formula & case & theory & remark & result \\
\hline
a shorted capacitor of polar (Pca21) Hf0.5Zr0.5O2 (001) between Pd(110) electrodes & 8 cation planes thick, ordered alloy, fcc Pd strained to fit the film, abrupt single-domain model, polarization counted from cubic fluorite & r2SCAN+rVV10 & not checked against measurements; an electrode reconstructed & through-thickness electric field in the film (positive along P, negative against it) 2.7 MV/cm \\
shorted capacitor of tetragonal (P42/nmc) HfO2 (100) between O-ended RuO2(100) electrodes & 8 cation planes thick, clamped to the polar phase's lattice, pseudocubic indices, fourfold axis in the plane along the polar phase's long axis, rutile RuO2 strained to fit the film, abrupt single-domain model & r2SCAN+rVV10 & not checked against measurements; the film's middle turned polar; an electrode reconstructed & magnitude of the out-of-plane electric field in the film 0.4 MV/cm \\
tetragonal (P4mm) BaTiO$_{3}$(001) sandwiched between short-circuited Pt(001) electrodes & BaO-terminated film, 17 cation planes, fcc Pt electrodes clamped to the film lattice, abrupt monodomain model, top interface with a full layer of Ca on the outermost cation sites, polarization pointing into the bottom interface & LDA on r2SCAN+rVV10 geometries & not checked against measurements & through-thickness electric field in the film (positive along P, negative against it) 0.4 MV/cm \\
short-circuited W(110)/Pca2_1-Hf$_{0.5}$Zr$_{0.5}$O$_{2}$(001)/W(110) heterostructure & 8 cation planes thick, ordered alloy, bcc W strained to fit the film, single domain, polarization counted from cubic fluorite, with Sn in place of all the outermost cations at its top interface, polarized toward the top interface & RPBE on r2SCAN+rVV10 geometries & not checked against measurements; an interface reacted & through-thickness electric field in the film (positive along P, negative against it) 3.5 MV/cm \\
Pt(110)/P21/c-ZrO$_{2}$(001)/Pt(110) heterostructure in short circuit & film of 8 cation layers held to the polar phase's cell, 2-fold axis a along the polar phase's long axis, face-centred cubic Pt in-plane strained to the film, abrupt, single domain & LDA on r2SCAN+rVV10 geometries & not checked against measurements; the electrode is strained by up to 5.3%; an electrode reconstructed & magnitude of the out-of-plane electric field in the film 0.8 MV/cm \\
a shorted capacitor of wurtzite Al0.67Sc0.33N (0001) between Mo(110) electrodes & 8 cation planes thick, ordered alloy with zigzag chains of the rarer cation, bcc Mo strained to fit the film, abrupt single-domain model, with Al in place of the metal of the electrode's first plane at its top interface, polarized away from the top interface & PBEsol on r2SCAN+rVV10 geometries & not checked against measurements; an electrode reconstructed & through-thickness electric field in the film (positive along P, negative against it) 4.0 MV/cm \\
short-circuited NiAl(001)/Zn$_{0.67}$Mg$_{0.33}$O(0001)/NiAl(001) capacitor with a wurtzite film and Al-terminated electrodes & 8 cation planes thick, ordered alloy with zigzag chains of the rarer cation, CsCl-type NiAl strained to fit the film, single domain & PBEsol on r2SCAN+rVV10 geometries & not checked against measurements; an interface reacted; sensitive to the k-mesh; carriers spilled into the film in r2SCAN+rVV10, so barriers and fields reflect a pinned band edge, not the interface & through-thickness electric field in the film (positive along P, negative against it) 1.6 MV/cm \\
Pca2_1 Hf$_{0.5}$Zr$_{0.5}$O$_{2}$(001) ferroelectric capacitor with Si-terminated CoSi$_{2}$(001) electrodes under short-circuit boundary conditions & 8 cation planes thick, ordered alloy, fluorite-type CoSi2 strained to fit the film, abrupt single-domain model, polarization counted from cubic fluorite, with 1/2 H added for each outermost cation at its top interface, polarized away from the top interface & PBEsol on r2SCAN+rVV10 geometries & not checked against measurements; the electrode is strained by up to 5.1% & through-thickness electric field in the film (positive along P, negative against it) 0.9 MV/cm \\